DFT results

[HSE06 hybrid DFT] Ca9Sn3O2 (P-3m1), Cd_Ca (14-fold site), 1 in 18: substitution energy = 1.99 eV
[r2SCAN meta-GGA] Ba4As2O (I4mm): computed lowest direct band-gap energy E_dir = 0.992 eV
[r2SCAN meta-GGA] PtSe2Br2, V_Se[0] in a sheet, 20-atom cell, from the pure elements: formation energy = 2.13 eV
[WC] LiCa2Y3S6 (C2/m) (remark: doubtful: it includes the strain energy of another functional's geometry): energy relative to the composition-weighted average of CaYS2 and LiYS2 in their R-3m forms = -6.190 meV/atom
[r2SCAN meta-GGA] SrMg5 (P6/mmm), Mg_Sr[0], 72-atom cell, Mg-rich: formation energy = 0.99 eV
[HISS] Cu3SbTe4 (I-42m), Zn_Cu (site 2 of 2), 1 in 12: DOS within ~0.4 eV of EF = 0.198 states/eV per atom
[HSE06 hybrid DFT] VMo4Ge3 (I4/mcm), (101) facet, 8.7 Å film (remark: doubtful: it includes the strain energy of another functional's geometry): specific surface energy = 2.01 J m-2
[HISS] Pt5ZnAs (P4/mmm), Zn_As[0], 28-atom cell: DOS within ~0.4 eV of EF = 0.434 states/eV per atom